Simulation summary

crystal; space group; system; theory; remark; result
reaction SiCl4* → SiCl3* + Cl* on Si-terminated MnP-type RhSi(011) (axes b < a < c) precovered with 3.8 CH2CHCH2 per nm²; -; 1.58 nm² cell; RPBE//rev-vdW-DF2; "counts from the reactant's rearranged layer; the top may be too high, as its layer is in a higher form than the reactant's; the barrier may be too low, as DFT didn't follow the whole path"; apparent activation barrier, referenced to the gas-phase reactant 3.05 eV
zinc blende ZnO with Ge on 2.08% of the cation sites and compensating vacancies on 2.08% of the cation sites; -; stress-free, one quasi-random Zn46GeO48 cell; LDA; the same calculation in HSE06 missed its lab check; calculated E_gap (counting any defect levels) 0.6 eV
interstitial O near the interface of SiO2 on Si(001) subjected to 1.5% biaxial tensile strain; -; 0.5 Å into the Si from interface 1, bonded to 2 Si at charge 0; r2SCAN; "one site in one model; shallow levels aren't counted; includes a wider rearrangement of the stack; the defect moves or rebonds away from this site"; thermodynamically stable charge state across the entire band gap of Si 0.00 e
ZB indium(III) phosphide; -; Ru-on-In substitution, net spin 0 μB at charge +1 and 1 μB at charge 0; HISS; "from an extrapolated curve; such barriers missed their lab check, and real ones can be far lower"; height of the crossing point above the initial-state minimum in the configuration coordinate diagram, electron capture at q = +1 0.41 eV
orthorhombic (Pca2_1) ZrO2(111) ferroelectric capacitor with Ru(0001) electrodes at zero bias; -; 6 cation planes thick, hcp Ru strained to fit the film, abrupt single-domain model, polarization counted from cubic fluorite, polarized from bottom to top, with one O vacancy just under cation plane 3 from the bottom (by its place in the cubic fluorite), on a site that is fourfold in the bulk, one per 46 Å², neutral cell, planes counted from the interface that the polarization points away from; r²SCAN+rVV10; not checked against measurements; "cation–anion polar displacement along the film normal in cation plane 1 0.15 Å; cation–anion polar displacement along the film normal in cation plane 2 0.16 Å; cation–anion polar displacement along the film normal in cation plane 3 0.21 Å; cation–anion polar displacement along the film normal in cation plane 4 0.20 Å; cation–anion polar displacement along the film normal in cation plane 5 0.20 Å; cation–anion polar displacement along the film normal in cation plane 6 0.25 Å"
a free-standing (-111) film of 6 cation layers cut from monoclinic (P21/c) ZrO2; -; bare, doped with 2 Al for Zr and 1 O vacancy per 44 Å² cell, dopants in the middle layers; r²SCAN+rVV10; "not checked against measurements; the doped film is only metastable"; "mean change on doping in the bond vectors of cation layer 1, counted from the surface, mean of both faces 0.10 Å; mean change on doping in the bond vectors of cation layer 2, counted from the surface, mean of both faces 0.15 Å; mean change on doping in the bond vectors of cation layer 3, counted from the surface, mean of both faces 0.38 Å"
C; Fd-3m; Na on C's site, net spin 1 μB at charge -2 and 0 μB at charge -3; HISS; "an unsure charge correction; such values missed their lab check"; "full width at half maximum of the emission band at 0 K for electron capture at charge -2 0.18 eV; PL FWHM (0 K, hole capture, initial charge -3) 0.19 eV"
clean Rh(111); -; "surface Rh atom (bonded to H and 9 Rh, and to Si of the adsorbate; 0.1 Å above the adsorbate-free surface's top heavy atom; one of 3 alike) beside reacted SiH3(NEt2) (split into C4H10NSi (on Rh) and 3 × H (on Rh)), coverage 1.01 per nm²"; r²SCAN+rVV10; other products may be lower; "d_Rh-H 1.78 Å; shortest Rh-Rh bond distance 2.67 Å; longest Rh–Rh bond length 2.76 Å; r(Rh_surf–Si_ads) 2.28 Å"